Calculated properties

* gaseous dmamp, name: 1-dimethylamino-2-methyl-2-propoxyl radical: ωB97M-V//ωB97X-D3(BJ) adiabatic EA 1.93 eV
* amorphous WO3 with 4.1 OH per nm² (a model of tungsten's native oxide), reaction O-H* + Ru(EtCp)2 → O-Ru(EtCp)* + EtCpH (Ru(EtCp)2 = bis(ethylcyclopentadienyl)ruthenium), 1.46 nm² cell, gas at 10 Pa: transition-state theory on HSE06-D3(BJ)//r2SCAN+rVV10 (remark: r2SCAN+rVV10 missed its lab check on sticking probabilities; a lower path may exist; one patch of a glass that a learned potential made) log10(net TOF / s⁻¹) at 150 °C, without competing reactions -5.5, log10(net TOF / s⁻¹) at 250 °C, without competing reactions -3.4, log10(net TOF / s⁻¹) at 350 °C, without competing reactions -2.2, log10(net TOF / s⁻¹) at 450 °C, without competing reactions -1.4
* gas-phase dissociative electron attachment e⁻ + Ta(OMe) → Ta + OCH3⁻: r2SCAN-D4//ωB97X-D3(BJ) (remark: not checked against measurements; includes a large, rough spin-orbit shift; an atom's spin-orbit lowering may be too small) thermochemical threshold E_th(0 K) 2.90 eV
* clean NiAl(110), C atom (bonded to O and Cr; one of 4 alike) of intact adsorbed Cr(CO)6, areal coverage of 1.08 per square nanometer: RPBE ΔSCF on r2SCAN+rVV10 geometries (remark: its lab check passed, but had no case like this; at best metastable, as a reacted form is lower) carbon 1s electron binding energy below the Fermi level after calibration against a single experimental peak 286.11 eV
* Co_Si substitutional defect at the Σ11 (113) symmetric [1-10]-tilt grain boundary in fluorite CoSi2, antisite atoms at a planar density of 1 per 0.94 nm²: PBEsol (remark: not checked against measurements; the fracture surfaces are metastable) Rice-Wang embrittlement energy per antisite atom, negative if embrittling, antisite atom at the most stable site of either fracture surface -0.54 eV
* the product complex of the gas-phase ligand exchange InF3 + Zn(C2H5)2 → In(C2H5)F2 + Zn(C2H5)F, singlet: r2SCAN-D4//ωB97X-D3(BJ) (remark: not checked against measurements) enthalpy minus the summed enthalpies of the isolated reactants, all at 298 K -253.3 kJ/mol
* gas-phase dissociative electron attachment e⁻ + ZnMe(dmp) → ZnMe + dmp⁻, dmp: 3-dimethylaminopropyl: r2SCAN-D4//ωB97X-D3(BJ) (remark: not checked against measurements) thermochemical threshold E_th(0 K) 3.24 eV
* wurtzite AlN with 8.33% Lu on the cation sublattice, (0001) epitaxial film, biaxial strain of +3%, alloy modelled by one Al44Lu4N48 SQS, spatially uniform P reversal passing through hexagonal BN-like layers: PBEsol (remark: not checked against measurements) ferroelectric switching energy barrier 162.6 meV per formula unit, energy of the polarization-reversed state with respect to the starting state, for a fixed dopant arrangement 0.2 meV per formula unit, spontaneous polarization P_s (half the switched charge along c) 110.9 μC/cm2
* the aqueous cleavage of the In-P bond of In(OH)2(H2O)-PH2 (a cluster model of InP) by HF, no further explicit waters, etchant at 1 mol/L, an alternative to the lowest path found, a path on which the metal first binds the new group: LC-ωPBE-D3(BJ)/SMD//B3LYP-D4 (remark: this method missed its lab check; the metal has fewer neighbors than in many solids, so may react far more easily than its film; the metal may hold too few waters; ωB97M-V's barriers on metals are below measured ones) ΔG‡(25 °C, largest rise from reactants or any earlier minimum) 88.7 kJ/mol
* bare W(110), (cyclopentadienyl)tris(dimethylamido)hafnium adsorbed on a full inhibitor layer of (dimethylamino)trimethylsilane (bound by SiMe3(NMe2) → SiC5H14N* + ½ H2; 2.0 per nm²), less one molecule per cell,, 1.48 nm² cell: transition-state theory on optB88-vdW//r2SCAN+rVV10 (remark: not checked against measurements; with estimated vibrations) Arrhenius activation energy of molecular desorption at 250 °C 1.97 eV, log10 of the rate constant for non-dissociative desorption in s⁻¹ at 150 °C 0.5, log10 of the rate constant for non-dissociative desorption in s⁻¹ at 250 °C 5.0, log10 of the rate constant for non-dissociative desorption in s⁻¹ at 350 °C 8.0
* ruthenium monoaluminide in Pm-3m, #221, F bound to the Ru vacancy, F coordinated by 2 Al and 2 Ru, vacancy formation energy included, F referenced to F2 gas and removed Ru to elemental Ru: r2SCAN (remark: not checked against measurements) solution energy without ZPE correction -0.31 eV, E_sol (with ZPE) -0.30 eV
* gaseous Hdmae, name: 2-dimethylaminoethanol: ωB97M-V without VV10//ωB97X-D3(BJ) total dipole moment 2.62 D, static electronic polarizability (α_xx + α_yy + α_zz)/3 10.0 Å³
* dissociation of adsorbed CF3CCHC(CF2)O into CF2CCHC(CF2)O* and F* on Al-terminated θ-CuAl2(001): r2SCAN+rVV10//rev-vdW-DF2 (remark: the same calculation in rev-vdW-DF2 missed its lab check; the barrier may be far too high, as the path may not begin at the reactant's lowest pose) transition-state energy relative to the adsorbed reactant 0.65 eV
* gas-phase dissociation SnF4(PH3)⁻ (in loosely held pieces) → SnF3(PH3)⁻ (as loosely held pieces) + F: ωB97M-V//ωB97X-D3(BJ) (remark: not checked against measurements) D(0 K) 2.80 eV
* gaseous Mo(dmae)2, name: bis(2-dimethylaminoethoxo)molybdenum: ωB97M-V//ωB97X-D3(BJ) (remark: a ground state's spin is unsure) Mo 4d character of the orbital vacated on vertical ionization 68 %, O 2p character of the orbital vacated on vertical ionization 27 %, r.m.s. radius of the orbital that loses an electron on vertical ionisation 1.6 angstrom
* e + LaFCl2 → F + LaCl2+ + 2e (dissociative ionization, gas phase): CCSD(T)//ωB97X-D3(BJ) (remark: not checked against measurements) thermochemical threshold E_th(0 K) 12.74 eV
* As on P's site in free-standing monolayer phosphorene: dielectric-dependent range-separated hybrid r2SCAN charge state with the lowest formation energy at midgap E_F 0.00 e, lone stable charge state 0.00 e
* sinoite (disilicon dinitride oxide), V_N, charge 0, spin 1/2, about C1 symmetry, nucleus: N with 3 Si at 1.71 to 1.73 Å, 1.72 Å from the atom with the most spin: r2SCAN on HSE06 geometries (remark: a lower, rearranged state exists; the state is in doubt; in a test radical the isotropic part was over 25% off the all-electron value) ¹⁴N isotropic hyperfine coupling constant 19.4 MHz, dipolar hyperfine coupling T of ¹⁴N (A∥ = A_iso + 2T) 1.87 MHz
* L21 MgNi2Sn: LAK (remark: not checked against measurements) ballistic-limit conductance per cross-sectional area, current crossing the (001) plane 0.892 ×10¹⁵ S/m², ballistic-limit conductance per cross-sectional area, current crossing the (110) plane 0.909 ×10¹⁵ S/m², ballistic-limit conductance per cross-sectional area, current crossing the (111) plane 0.934 ×10¹⁵ S/m², direction-averaged specific Sharvin conductance 0.910 ×10¹⁵ S/m²
* wurtzite BeO in P63mc, P on Be's site, charge +3, no free-carrier scattering, averaged over directions: PBEsol (partly with r2SCAN force constants) + T-matrix and Boltzmann transport (remark: the same calculation in r2SCAN missed its lab check on dopants that give free carriers; the defect's scattering is probably a little low; from a small supercell, whose images affect the defect strongly; the force constants are rough) defect density required to reduce the lattice thermal conductivity by 10% at 300 K 5e+18 cm^-3, defect density required to reduce the lattice thermal conductivity by 50% at 300 K 6e+19 cm^-3
* bare monoclinic HfO2(-111), Si atom (in SiH3; bonded to 3 H, and to O of the surface) of reacted trisilylamine (split into SiH3 (on O) and H6NSi2 (on Hf)), coverage 0.76 per nm²: PBEsol ΔSCF on r2SCAN+rVV10 geometries (remark: not checked against measurements; other products may be lower) Si 2p3/2 core-level shift with respect to gaseous SiH3(NSi2H6) (its Si bound to 3 H and N) -0.55 eV
* Ga/F co-substituted polar orthorhombic ZrO2, Ga at 3.12% of the cation sublattice and F at 1.56% of the anion sublattice, zero stress, one Zr31GaO63F SQS supercell, best unconstrained minimum-energy path found for switching 32 f.u.: HSE06 on r2SCAN+rVV10 geometries calculated bandgap (at the transition state) 5.7 eV
* alpha-quartz silicon(IV) oxide in P3221, #154, Re_Si: DD-RSH-CAM (remark: spin-orbit coupling matters here, and is left out; less sure for a partly filled d or f shell; the host's gap may be too wide) charge-state transition level (+1/+2) referenced to the VBM 2.89 eV, charge-state transition level (+1/+2) under the CBM 8.03 eV, charge-state transition level (0/+1) referenced to the VBM 5.76 eV, charge-state transition level (0/+1) under the CBM 5.16 eV, charge-state transition level (-1/0) referenced to the VBM 7.44 eV, charge-state transition level (-1/0) under the CBM 3.48 eV
* amorphous oxide with a metal composition of In:Ga:Zn = 5:1:6, O atom (neighbours Ga at 1.87 Å (which has 3 O), Zn at 2.00 Å (4 O), In at 2.22 Å (6 O); 2.89 Å from the defect) at an O vacancy (charge +1; the missing O was bonded to 1 In, 1 Ga and 1 Zn; nearest metals Ga at 1.8 Å, Zn at 2.1 Å, In at 2.4 Å, Zn at 3.3 Å and Zn at 3.8 Å): LAK on r2SCAN geometries (remark: a learned potential made the glass; it may ionize in a larger cell; this form is never the stable one in HSE06) site-projected s spin magnetisation (PAW sphere) 0.007 electrons, l = 1 projected spin population in the atom's PAW augmentation sphere 0.055 electrons